First-principles data

Q: What does r2SCAN+rVV10 give for bare Mo(110) following sulfur adsorption, 7.2 × 10¹⁴ cm⁻² S added (periodic surface cell, 0.84 nm² in area)?
A: The mean Bader charge of added S bonded to 3 Mo is -0.78 e and the average S-Mo distance for added S with 3 bonded Mo neighbors is 2.416 Å.

Q: What does LAK on r2SCAN geometries give for an O atom (bonded to 2 Ga and 1 Zn; 2.78 Å from the defect) at interstitial H (charge -1; as a hydroxyl; nearest metals Zn at 2.5 Å, In at 2.7 Å, Zn at 2.7 Å, Ga at 3.0 Å and Zn at 3.2 Å) in low-density a-InGaZnO₄ model with ρ = 5.24 g·cm⁻³ (remark: such values missed their lab check; a learned potential made the glass; metals trap two of the electrons, and in HSE06 such forms are almost never as stable as charge +1; includes a lasting rearrangement of the glass)?
A: The ¹⁷O quadrupole coupling constant (C_Q) is 3.95 MHz.

Q: What does harmonic transition-state theory on r2SCAN+rVV10//rev-vdW-DF2 give for the reaction Ru(acac)2(CO)2* + H* → Ru(acac)(CO)2* + Hacac* on Ru(0001) precovered with 5.0 H per nm² (1.59 nm² cell, Hacac: acetylacetone (enol), acac: acetylacetonate) (remark: the same calculation in rev-vdW-DF2 missed its lab check on clean surfaces' barriers; the search may have missed a lower arrangement of the layer; only an estimate, as no saddle converged; may be too fast, as any rise to the separated fragments isn't counted)?
A: The log10 of the forward rate constant in site⁻¹ s⁻¹ at 200 °C and unit coverages is -2.5, the log10 of the forward rate constant in site⁻¹ s⁻¹ at 300 °C and unit coverages is 0.4 and the log10 of the forward rate constant in site⁻¹ s⁻¹ at 400 °C and unit coverages is 2.4.

Q: What does r2SCAN give for Sn(Si) in alpha-quartz SiO₂ (P3₂21, #154) (charge 0, atom: Si with 4 O at 1.61 to 1.62 Å, 3.2 Å from the defect)?
A: The ground-state Bader charge of Si is 3.22 e and the Si Bader charge variation ΔQ with respect to the perfect lattice is -0.01 e.